First-principles data

According to r2SCAN with HSE06 band edges, Zr incorporated on the Sm sublattice in SmRbO₂ (space group R3̄m, no. 166) (under the most favorable growth conditions for the defect) (remark: further charges may be stable) has a ΔHf (EF = E_VBM + Eg/2) of -0.79 eV.
At the HSE level, the (1 0 0) facet of Ag₂GeSe₂S (space group Cmc2₁, no. 36) (Se termination above Ag, from the bulk band edges) shows a valence band maximum below the vacuum level of 5.80 eV.
At the r²SCAN level, BaSnSi3O9 (space group P-6c2) shows a formation energy per atom of -2.89 eV/atom.
According to r2SCAN+rVV10, the (0001) facet of MnPSe₃ (space group R3̄, no. 148) (3 Se termination above P, from the bulk band edges) has an electron affinity (EA) of 4.13 eV.
At the r2SCAN with HSE06 band edges level, a vacancy on the Ta sublattice in TaLiO₂ (space group P6₃/mmc, no. 194) (under the most favorable growth conditions for the defect) shows an energy of formation for net charge +1 with the electron chemical potential at the VBM of 2.22 eV, an energy of formation for net charge 0 with the electron chemical potential at the VBM of 2.53 eV, an energy of formation for net charge -1 with the electron chemical potential at the VBM of 3.17 eV, an energy of formation for net charge -2 with the electron chemical potential at the VBM of 4.28 eV and an energy of formation for net charge -3 with the electron chemical potential at the VBM of 6.34 eV.
According to r²SCAN, the (1 0 1) facet of SnIn₂ZnP₄ (space group I4̄2m, no. 121) (a half-occupied layer of Zn termination above P) has a filled surface-state level above Ev of 0.36 eV and a mean tensile surface stress (τ11 + τ22)/2 of 0.1 N/m.
At the r²SCAN level, a defect pair of B incorporated on the Ga sublattice and Mn incorporated on the Ga sublattice in wurtzite GaN shows a (2+/+) double donor level above the valence band of 0.56 eV, a (+/0) donor level above the valence band of 0.79 eV and a (0/−) acceptor level above the valence band of 1.47 eV.
At the r2SCAN with HSE06 band edges level, interstitial N in Al₇ScN₈ (space group Cm, no. 8) shows a zero-phonon transition energy for hole capture by the q = -1 defect of 3.02 eV, a lattice relaxation energy for hole capture by the -1 charge state of 0.87 eV, an average phonon energy for hole capture in charge state -1 of 87 meV, a lower bound on the HR factor for hole capture at charge -1 of 10.0, a classical activation energy for non-radiative capture of a hole by the defect with charge -1 of 1.33 eV and a luminescence band maximum for radiative capture of a hole by the defect with charge -1 of 2.15 eV.
According to r2SCAN+U, the (0 0 1) facet of FeAlO₅P (space group P2₁/c, no. 14) (O termination above a half-occupied layer of O and FeO₂) has a filled surface-state level above Ev of 0.10 eV, an offset of the empty surface band minimum below the bulk CBM of 0.53 eV and a mean tensile surface stress (τ11 + τ22)/2 of 0.5 N/m.
At the r²SCAN level, the (0 1 0) facet of Cs₃YbS₃O₁₂ (space group Cc, no. 9) (Cs (out of CsO) termination above O (out of CsO) and Cs, from the bulk band edges) shows a valence band maximum below the vacuum level of 5.75 eV.
At the r2SCAN with HSE06 band edges level, Be incorporated on the B sublattice in calcite-type InBO₃ (space group R3̄c, no. 167) (under the most favorable growth conditions for the defect) (remark: further charges may be stable) shows a ΔHf (EF = E_VBM + Eg/2) of 1.41 eV.
According to r²SCAN, a small hole polaron in AgBS₂ (space group R3c, no. 161) (remark: no self-trapped carrier was found) has a polaron self-trapping energy of 0.00 eV.
According to r²SCAN, the (011) surface of Mg3TaRh4 (space group Pmmm) (ending in half a plane of MgRh over MgRh and TaRh) has a work function of 3.70 eV.
At the r2SCAN with HSE06 band edges level, K incorporated on the Ba sublattice in Nb₂Ba₂O₇ (space group Cmc2₁, no. 36) (under growth conditions most conducive to the defect, on the 4a site at (0, 0.05, 0)) shows a ΔHf (EF = E_VBM + Eg/2) of 0.27 eV.
At the r2SCAN with HSE06 band edges level, interstitial Sc in orthorhombic W₃Sc₂O₁₂ (remark: further charges may be stable) shows a zero-phonon transition energy for hole capture by the q = +2 defect of 3.51 eV, a lattice relaxation energy for hole capture by the +2 charge state of 1.34 eV, an average phonon energy for hole capture in charge state +2 of 81 meV, a lower bound on the HR factor for hole capture at charge +2 of 16.6, a classical activation energy for non-radiative capture of a hole by the defect with charge +2 of 0.88 eV and a luminescence band maximum for radiative capture of a hole by the defect with charge +2 of 2.17 eV.
At the r2SCAN with HSE06 band edges level, a vacancy on the As sublattice in Sn₂Zn₂As₃N (space group C2, no. 5) (2a site at x = 0, y = 0.73, z = 0, in equilibrium with the competing phases the host would decompose into) (remark: further charges may be stable) shows a ΔHf (EF = E_VBM + Eg/2) of 0.70 eV.
According to r2SCAN with HSE06 band edges, As incorporated on the Ge sublattice in Sr₂GeO₄ (space group Fddd, no. 70) (under the most favorable growth conditions for the defect) has a ΔHf (EF = E_VBM + Eg/2) of -0.44 eV.
At the r2SCAN with HSE06 band edges level, interstitial F in AlBa₃F₉ (space group Pnma, no. 62) (under the most favorable growth conditions for the defect) shows an energy of formation for net charge +1 with the electron chemical potential at the VBM of 0.41 eV, an energy of formation for net charge 0 with the electron chemical potential at the VBM of 1.21 eV and an energy of formation for net charge -1 with the electron chemical potential at the VBM of 3.44 eV.
At the PBE0 level, W on In's site next to a vacancy of In in bixbyite In2O3 (space group Ia-3) (remark: the host may rearrange around W_In–v_In(+3)) shows a (3+/0) transition level above the valence band of 1.60 eV.
At the r²SCAN level, the (0 0 1) facet of Ni₃Ta (space group Pmmn, no. 59) (2 Ni termination above Ni) shows a displacement of surface nickel atoms away from the middle of the slab of -0.07 Å.
According to PBE0, Al on Ga's site next to S on O's site in β-Ga2O3 (space group C2/m) has a pairing energy ((Al_Ga–S_O)•• formed from Al_Ga× + S_O••, positive means attraction) of -0.11 eV and a pairing energy ((Al_Ga–S_O)× formed from Al_Ga× + S_O×, positive means attraction) of -0.18 eV.
At the r2SCAN+rVV10 level, the (011̄1) facet of Bi₂Se (space group P3̄m1, no. 164) (Se termination above Bi) shows a displacement of surface selenium atoms away from the middle of the slab of -0.30 Å.
According to r²SCAN, the dilute limit of La doping in Ru₂BaGe₂ (space group Fddd, no. 70) (remark: it replaces Ba; with a chemical potential of -1.6 eV for the replaced atom) has a solution energy referenced to the solute's elemental chemical potential of -2.07 eV.
At the r²SCAN level, the (1 0 0) facet of Al₅Cu₂Ca (space group Immm, no. 71) (Al5Cu2Ca termination above Al5Cu2Ca) shows a surface energy of 1.26 J/m².